Computed values

Within HSE06, osmium triiodide (OsI3) in Pmmn is found to have a calculated smallest direct gap of 1.17 eV.
VAg3S4 in P42/n was studied in r2SCAN+rVV10, where its volumetric mass density equals 4.66 g/cm3, its energy above the lowest-energy combination of other phases equals 62 meV per atom and its E_coh per atom equals 3.75 eV per atom.